- fragmentation of surface-bound Mo((CH3)3CNH)(NH) into Mo(NH) and (CH3)3CNH adsorbates on Mo/N-terminated beta-Mo2N(001): harmonic transition-state theory on r2SCAN+rVV10//rev-vdW-DF2 (remark: the same calculation in rev-vdW-DF2 missed its lab check on barriers; the program warned about an electronic state; no saddle was found on the path) log10 of the reverse rate constant in s⁻¹ at 300 °C, per site at unit coverages 12.9
- NHCH2CH2N adsorbed on NiAl(110) exposing both Al and Ni atoms: rev-vdW-DF2 shortest interfacial N–Al bond, adsorbate N to surface Al 1.90 Å, shortest interfacial N–Ni bond, adsorbate N to surface Ni 1.99 Å, d_max(N-C) within the adsorbate 1.48 Å, d_max(C-H) within the adsorbate 1.11 Å, intramolecular C–C bond length of the adsorbed species 1.53 Å, N–H bond length in the adsorbate 1.03 Å
- CaNi2P2 (I4/mmm): LAK (remark: not checked against measurements) product of bulk resistivity and electron mean free path for current along a, with constant mean free path 13.7 ×10⁻¹⁶ Ω m², resistivity–mean free path product for transport along c, constant-λ approximation 10.2 ×10⁻¹⁶ Ω m², orientation-averaged ρ₀λ figure of merit in the constant-mean-free-path approximation 12.3 ×10⁻¹⁶ Ω m²
- Ru (0001) surface (P6_3/mmc), unreconstructed: RPBE on rescaled PBEsol geometries (remark: not checked against measurements) surface energy γ 2.39 J m-2
- Si2N2O (Cmc2_1), vacancy on the oxygen sublattice, charge +1, spin 1/2, about Cs symmetry, nucleus: Si with 3 N at 1.69 to 1.70 Å, with the most spin, mean of 2 alike: PBEsol on HSE06 geometries (remark: this charge is never the stable one) net unpaired spin inside the atomic Voronoi polyhedron 0.286 electrons
- gas-phase ligand exchange Ni(CH2CHCH2)Cp + SiH3N(CH3)2 → Ni(N(CH3)2)Cp + SiH3CH2CHCH2: ωB97X-D3(BJ) R_Ni–C (reacting bond in reactant 1) 1.94 Å, first-reactant Mayer bond order for the Ni–C bond that undergoes reaction 1.96, Hirshfeld charge q_Ni in reactant 1 0.10 e, length of the silicon–nitrogen bond that reacts in the second reactant 1.72 Å, Mayer's bond order for the reacting silicon-nitrogen bond in the second-listed reactant 1.11, Hirshfeld charge of the silicon atom in the second reactant 0.34 e
- amorphous InGaZnO4 with 6.9 OH per nm², reaction O-H* + Si2Cl6 → O-Si(SiCl3)Cl2* + HCl (first ligand exchange; SiCl3 = trichlorosilyl), 1.16 nm² cell: r2SCAN+rVV10 (remark: a more strongly bound state lies off this path; one patch of a glass that a learned potential made) zero-point energy correction to the activation energy from the adsorbed state -0.02 eV, change in the pre-reaction adsorption energy on including ZPE 0.03 eV
- pair of neutral Cl and I atoms in vacuum, lowest electronic state found, head-on collision, by centre-of-mass energy: scalar-relativistic ωB97M-V (remark: not checked against measurements) minimum interatomic separation R_min in a collision at 1 eV 1.866 Å, minimum interatomic separation R_min in a collision at 3 eV 1.787 Å, minimum interatomic separation R_min in a collision at 10 eV 1.625 Å, minimum interatomic separation R_min in a collision at 30 eV 1.414 Å, minimum interatomic separation R_min in a collision at 100 eV 1.130 Å, minimum interatomic separation R_min in a collision at 300 eV 0.847 Å